## the reaction hfac* + NH3* → Hhfac* + NH2* on Ir(111), Hhfac: hexafluoroacetylacetone (enol), hfac: hexafluoroacetylacetonate
harmonic transition-state theory on rev-vdW-DF2 results
remark: this method missed its lab check on barriers
log10 of the backward rate constant in s⁻¹ (300 °C, per site at unit coverages): 9.5

## the reaction Ti(CH3)Cl3* + AlCl3* → Ti(CH3)Cl2* + AlCl4* on Al-terminated γ-TiAl(110)
harmonic transition-state theory on r²SCAN+rVV10//rev-vdW-DF2 results
remark: the same calculation in rev-vdW-DF2 missed its lab check on barriers; the energy of spin polarization is rev-vdW-DF2's; the slab's lower magnetic state isn't used; further bonds break past the saddle
log10 of the backward rate constant in s⁻¹ (300 °C, per site at unit coverages): 12.6

## SiClF3_ad → SiClF2_ad + F_ad on IrSi (011) (Si-terminated, axes b < a < c)
harmonic transition-state theory on RPBE//rev-vdW-DF2 results
log10 of the backward rate constant in s⁻¹ (300 °C, per site at unit coverages): -5.9
log10 of the reaction probability per collision from the gas (300 °C): -14.2

## the reaction NiF2* → NiF* + F* on Ni-terminated δ-Ni2Si(100) (axes b < a < c)
harmonic transition-state theory on RPBE//rev-vdW-DF2 results
remark: no saddle, as the path falls straight to the products
log10 of the backward rate constant in s⁻¹ (300 °C, per site at unit coverages): 6.2

## splitting of surface-bound HI into surface-bound H and I on (112)-oriented, Si-terminated tetragonal MoSi2 predosed with oxygen to a surface density of 14.5 atoms/nm², slab area 1.24 × 10⁻¹⁴ cm² per cell
harmonic transition-state theory on rev-vdW-DF2 results
remark: this method missed its lab check on clean surfaces' barriers; the surface itself rearranges; the layer has a lower arrangement that the search missed; may include a further rebuilding of the surface; the products may have a lower form, or attract
log10 of the backward rate constant in s⁻¹ (300 °C, per site at unit coverages): -0.7

## reaction AlH(acac)* → Al(acac)* + H* on Al/Co-terminated CoAl(110), acac: acetylacetonate
harmonic transition-state theory on rev-vdW-DF2 results
remark: this method missed its lab check on barriers
log10 of the backward rate constant in s⁻¹ (300 °C, per site at unit coverages): 12.1

## the reaction Si2H6* + Cl* → SiH3SiH2* + HCl* on Si-terminated Mo5Si3(110)
harmonic transition-state theory on RPBE//rev-vdW-DF2 results
remark: only an estimate, as no saddle converged; a reactant or product has no intact minimum
log10 of the backward rate constant in s⁻¹ (300 °C, per site at unit coverages): 5.3

## HBr* → Br* + H* on N/Ti-terminated TiN(100)
harmonic transition-state theory on rev-vdW-DF2 results
remark: this method missed its lab check on barriers; no saddle was found on the path; a reactant or product has no intact minimum
log10 of the backward rate constant in s⁻¹ (300 °C, per site at unit coverages): 3.1

## the reaction AlH(hfac)* → AlH* + hfac* on Al-terminated θ-CuAl2(001), hfac: hexafluoroacetylacetonate
harmonic transition-state theory on r²SCAN+rVV10//rev-vdW-DF2 results
remark: the same calculation in rev-vdW-DF2 missed its lab check on barriers; the surface itself rearranges; the barrier may be too low, as DFT didn't follow the whole path; DFT didn't follow the whole path
log10 of the backward rate constant in s⁻¹ (300 °C, per site at unit coverages): 3.0

## the reaction SiBrCl3* → SiCl3* + Br* on Si-terminated Mo3Si(110)
harmonic transition-state theory on r²SCAN+rVV10//rev-vdW-DF2 results
remark: the same calculation in rev-vdW-DF2 missed its lab check on barriers; DFT didn't follow the whole path
log10 of the backward rate constant in s⁻¹ (300 °C, per site at unit coverages): -0.7
log10 of the reaction probability per collision from the gas (300 °C): -2.1

## Al(CH3)Br2* → AlBr2* + CH3* on Mo(110)
harmonic transition-state theory on RPBE//rev-vdW-DF2 results
remark: a lower path, on which other bonds change too, may exist; only an estimate, as no saddle converged; a reactant or product has no intact minimum
log10 of the backward rate constant in s⁻¹ (300 °C, per site at unit coverages): -5.8

## Si3H8* → SiH3SiHSiH3* + H* on Si-terminated TiSi(210) (b < c < a)
harmonic transition-state theory on optB88-vdW//rev-vdW-DF2 results
remark: the same calculation in rev-vdW-DF2 missed its lab check on barriers; it probably has a faster way to split
log10 of the backward rate constant in s⁻¹ (300 °C, per site at unit coverages): 7.1
log10 of the reaction probability per collision from the gas (300 °C): 0.0

## AlH2(N(CH3)3)(ads) → AlH(N(CH3)3)(ads) + H(ads) on Rh(111)
harmonic transition-state theory on rev-vdW-DF2 results
remark: this method missed its lab check on barriers
log10 of the backward rate constant in s⁻¹ (300 °C, per site at unit coverages): 12.3

## AlH(CH3)2Cl* + Rh(CO)2* → Al(CH3)2Cl* + RhH(CO)2* on RhAl(110) (Al/Rh termination)
harmonic transition-state theory on rev-vdW-DF2 results
remark: this method missed its lab check on barriers; the saddle has no imaginary mode on a rigid slab; the barrier may be far too high, as the path may not begin at the reactant's lowest pose
log10 of the backward rate constant in s⁻¹ (300 °C, per site at unit coverages): 8.0

## Mo(NH)Cl3* → MoNCl3* + H* on the Mo/N-terminated β-Mo2N(001) surface
harmonic transition-state theory on optB88-vdW//rev-vdW-DF2 results
remark: the same calculation in rev-vdW-DF2 missed its lab check on barriers
log10 of the backward rate constant in s⁻¹ (300 °C, per site at unit coverages): 3.0

## dissociation of adsorbed CHCC into adsorbed CH and C2 on the Si-terminated CoSi2(111) surface precovered with 16.1 silicon atoms per nm², slab area 1.12 × 10⁻¹⁴ cm² per cell
harmonic transition-state theory on rev-vdW-DF2 results
remark: this method missed its lab check on clean surfaces' barriers; the barrier may be too high, as the path starts above the reactants' lowest state; the surface itself rearranges; the products may have a lower form, or attract
log10 of the backward rate constant in s⁻¹ (300 °C, per site at unit coverages): 6.5

## reaction Ru(acac)* + O* → Ru(CH3C(O)CHC(CH2)O)* + OH* on Ru(10-11), acac: acetylacetonate
harmonic transition-state theory on rev-vdW-DF2 results
remark: this method missed its lab check on barriers; the barrier may be too low, as DFT didn't follow the whole path
log10 of the backward rate constant in s⁻¹ (300 °C, per site at unit coverages): 4.0

## elementary step Si3H8* → SiH3SiH2SiH2* + H* over the silicon-terminated (021) facet of C49-phase TiSi2 (axis convention a < c < b)
harmonic transition-state theory on r²SCAN+rVV10//rev-vdW-DF2 results
remark: the same calculation in rev-vdW-DF2 missed its lab check on barriers; the barrier may be too low, as DFT didn't follow the whole path
log10 of the backward rate constant in s⁻¹ (300 °C, per site at unit coverages): 4.7
log10 of the reaction probability per collision from the gas (300 °C): 0.0

## reaction Ta(NH3)Cp(CO)2* → TaCp(CO)2* + NH3* on N-terminated ε-TaN(10-11)
harmonic transition-state theory on rev-vdW-DF2 results
remark: this method missed its lab check on barriers; the barrier may be far too high, as the path may not begin at the reactant's lowest pose; only an estimate, as no saddle converged
log10 of the backward rate constant in s⁻¹ (300 °C, per site at unit coverages): 3.3

## elementary step AlH(CH3)F* → Al(CH3)F* + H* at the Al/Ir-terminated (110) surface of IrAl
harmonic transition-state theory on RPBE//rev-vdW-DF2 results
remark: no saddle was found on the path
log10 of the backward rate constant in s⁻¹ (300 °C, per site at unit coverages): 11.8
log10 of the reaction probability per collision from the gas (300 °C): 0.0

## BO(ad) → B(ad) + O(ad) on PtSi(011) (Si termination, b < a < c)
harmonic transition-state theory on rev-vdW-DF2 results
remark: this method missed its lab check on barriers; the surface itself rearranges
log10 of the backward rate constant in s⁻¹ (300 °C, per site at unit coverages): 5.9

## NH3* + Cl* -> NH2* + HCl* step on the Al-terminated RuAl(100) slab
harmonic transition-state theory on rev-vdW-DF2 results
remark: this method missed its lab check on barriers
log10 of the backward rate constant in s⁻¹ (300 °C, per site at unit coverages): 10.8

## H2O* + I* -> HI* + OH* step on the Si-terminated NiSi2(111) slab
harmonic transition-state theory on r²SCAN+rVV10//rev-vdW-DF2 results
remark: the same calculation in rev-vdW-DF2 missed its lab check on barriers; no saddle was found on the path
log10 of the backward rate constant in s⁻¹ (300 °C, per site at unit coverages): 12.8

## the reaction CH2N* → HCN* + H* on Si-terminated tetragonal WSi2(112)
harmonic transition-state theory on r²SCAN+rVV10//rev-vdW-DF2 results
remark: the same calculation in rev-vdW-DF2 missed its lab check on barriers; the surface itself rearranges; the barrier may be too low, as DFT didn't follow the whole path
log10 of the backward rate constant in s⁻¹ (300 °C, per site at unit coverages): 2.3